r2SCAN+U run on Mn7(PO4)6 [P-1] finished: C11 = 213 GPa, C12 = 81.3 GPa, C13 = 69.3 GPa, C22 = 123 GPa, C23 = 64.2 GPa, C33 = 122 GPa
DFT-r2SCAN run on TmRhAl [Pnma] finished: C11 = 165 GPa, C12 = 110 GPa, C13 = 77.5 GPa, C22 = 151 GPa, C23 = 113 GPa, C33 = 182 GPa
DFT-r2SCAN run on Y2O2(O2) [C2/m] finished: C44 = 82.3 GPa, C55 = 89.1 GPa, C66 = 77.9 GPa, C15 = -55.6 GPa, C25 = 20.2 GPa, C35 = 12.0 GPa
r2SCAN+rVV10 run on C2H2N6 [P2_1/c] finished: C46 = -22.3 GPa